Calculated properties

crystal & symmetry & case & method & calculated band gap [eV] \\
\hline
Sr2HfSe4 & I4/mmm & - & HSE & 0.88 \\
TiTaSi & Fmmm & - & r²SCAN & 0.00 \\
Au2SnGeTe4 & Fmm2 & - & GGA-PBEsol & 0.00 \\
SnCSi & Imm2 & +2.4% biaxial strain in the (001) plane & r2SCAN+SOC & 0.00 \\